DFT results

* PdSn4 (Ccce), (001) surface, ending in 2 Sn over Pd: r²SCAN vertical relaxation of surface tin (negative towards the centre of the slab) -0.14 Å
* Ru2CaGe2 (001) (I4/mmm, tetragonal), terminated by half a layer of Ca over Ge: r²SCAN vertical relaxation of surface calcium (negative towards the centre of the slab) -0.37 Å
* Ba4YSbO8 (Cmmm), (111) surface, ending in O over 2 Ba: r²SCAN vertical relaxation of surface oxygen (negative towards the centre of the slab) -0.09 Å
* double perovskite barium dysprosium niobate (110), terminated by 2 O over Ba2DyNbO2: r²SCAN vertical relaxation of surface oxygen (negative towards the centre of the slab) -0.17 Å
* La2SbN (100) (P4/nmm, tetragonal), terminated by La2SbN over La2SbN: r2SCAN+rVV10 vertical relaxation of surface antimony (negative towards the centre of the slab) -0.08 Å, vertical relaxation of surface nitrogen (negative towards the centre of the slab) -0.14 Å
* antiperovskite InLa3C (110), terminated by half a layer of La over LaInC: r²SCAN vertical relaxation of surface lanthanum (negative towards the centre of the slab) -0.47 Å
* Rb2Ni(H2P2O7)2·2H2O (100) (P-1, triclinic), terminated by O over H: r2SCAN+U vertical relaxation of surface oxygen (negative towards the centre of the slab) 0.03 Å
* NiGa2S4 (nickel gallium sulfide) (P-3m1, trigonal), (0001) slab, terminated by S over Ga: r2SCAN+rVV10 vertical relaxation of surface sulfur (negative towards the centre of the slab) 0.00 Å